Simulation summary

crystal  system  functional  remark  relative energy of substitutional B, referenced to the most stable B state there [eV]  excess energy of B on an interstitial site over the most favorable B configuration there [eV]
boron interfacial diffusion at the coincidence-lattice interface of Cu(111) against Ta-terminated WC-type TaN(0001)  surface cell ratio 4:3, misorientation 30°, ε1 = -0.6% and ε2 = -0.6% in TaN  DFT (PBEsol)  the same calculation in r2SCAN missed its lab check; an idealized interface  0.20  0.00
B diffusion along the coincidence interface of Mo(001) with TiN(001)  surface cell ratio 8:9, misorientation 45°, ε1 = -0.7% and ε2 = -0.7% in TiN  DFT (r2SCAN)  this method missed its lab check; an idealized interface  0.00  0.15